Computed values

r2SCAN+SOC gives LaMg2Sn2Zn2 (11-20) (space group No. 166) (thickness t = 9.4 Å) a density of states within about 0.2 eV of the Fermi level of 0.376 states/eV per atom. r2SCAN gives AlCNb (space group No. 129) an energy of formation of -0.31 eV per atom. PBEsol predicts that neutral interstitial boron (B_i) in CaIr4Y (space group No. 216) (24 atoms/cell) has a density of states within about 0.4 eV of the Fermi level of 0.708 states/eV per atom. SCAN predicts that AgCuMnS4Si (space group No. 82) (remark: doubtful: it includes the strain energy of another functional's geometry) has an energy of formation of -0.66 eV per atom. MS-PBEl predicts that iron incorporated on the cobalt sublattice (FeCo) in CoCrP2 (space group No. 11) (25% Fe substitution) has a density of states within about 0.4 eV of the Fermi level of 0.675 states/eV per atom. GW (G0W0 from HSE06) gives ordered In0.6Al0.4P0.6Sb0.4 (space group No. 8) a calculated widest gap near the Fermi level of 1.327 eV and a calculated gap between filled and empty levels of 1.327 eV. PBEsol predicts that AcCsS2 (space group No. 160) has an elastic constant C33 of 58.90 GPa, an elastic constant C44 of 12.58 GPa, a Poisson's ratio (Hill average) of 0.294, a longitudinal speed of sound in a polycrystal of 3.333 km/s, a transverse speed of sound in a polycrystal of 1.801 km/s and an elastic Debye temperature of 185.1 K. HSE06 gives ordered BaSn0.25Ge0.75O3 (space group No. 1) a volume of 17.5 Å³ per atom.